{"compound": "CsAgTe₂", "space_group": "C2/m", "method": "HSE06", "calculated band gap [eV]": 0.83}
{"compound": "stannite CuZn₂GaS₄", "method": "r2SCANh", "calculated band gap [eV]": 2.51}
{"compound": "Ti3Sn2O10", "space_group": "Cmm2", "method": "HSE06", "calculated band gap [eV]": 3.40}
{"compound": "KNiPO4", "space_group": "Pna21", "method": "r2SCAN+U", "calculated band gap [eV]": 3.53}
{"compound": "Lu₂O₂(CN₂)", "space_group": "P-3m1", "method": "HSE06", "calculated band gap [eV]": 5.16}
{"compound": "Cs2MnS2", "space_group": "Ibam", "method": "HSE06", "calculated band gap [eV]": 3.40}
{"compound": "SrCaTi₂O₆", "space_group": "Cmcm", "method": "HSE06", "calculated band gap [eV]": 3.60}
{"compound": "strontium nitride chloride", "space_group": "R-3m", "method": "HSE06+D3", "calculated band gap [eV]": 2.85}
{"compound": "magnesite (magnesium carbonate)", "method": "HSE06", "calculated band gap [eV]": 7.19}
{"compound": "MgZnS₂", "space_group": "Pna2₁", "method": "r2SCANh", "calculated band gap [eV]": 4.11}
{"compound": "BaYAgSe₃", "space_group": "Cmcm", "method": "HSE06", "calculated band gap [eV]": 2.07}
{"compound": "SrC4O4", "space_group": "I4/mcm", "method": "r2SCAN", "calculated band gap [eV]": 2.77}
{"compound": "barium borophosphate", "space_group": "P3₂21", "method": "HSE06", "calculated band gap [eV]": 7.53}
{"compound": "NiSb2O4", "space_group": "P42/mbc", "method": "HSE06", "calculated band gap [eV]": 2.96}
{"compound": "In2TeS4", "space_group": "I4/m", "method": "DD-r2SCANH with spin-orbit coupling", "calculated band gap [eV]": 2.70}
{"compound": "Cs₂ZrSe₃", "space_group": "Cmcm", "method": "DD-RSH-CAM with spin-orbit coupling", "calculated band gap [eV]": 3.01}
{"compound": "Ba₂CaP₂", "space_group": "Cmc2₁", "method": "HSE06", "calculated band gap [eV]": 1.63}
{"compound": "Zn₃BeS₄", "space_group": "I-42m", "method": "HSE06+D3", "calculated band gap [eV]": 4.12}
{"compound": "Nb₂AuAl₃", "space_group": "P4/mmm", "method": "r2SCAN", "calculated band gap [eV]": 0.00}
{"compound": "Fe7GaAl4", "space_group": "Cm", "method": "r2SCAN", "calculated band gap [eV]": 0.00}
{"compound": "Cd₄ZnSe₅", "space_group": "R3m", "method": "G0W0 with spin-orbit coupling", "calculated band gap [eV]": 1.67}
{"compound": "LaNiAg", "space_group": "Cmcm", "method": "PBEsol", "calculated band gap [eV]": 0.00}
{"compound": "lutetium oxyhydroxide", "space_group": "P2₁/m", "method": "HSE06", "calculated band gap [eV]": 5.56}
{"compound": "LaAgZnAs2", "space_group": "P2/m", "method": "HSE06", "calculated band gap [eV]": 0.59}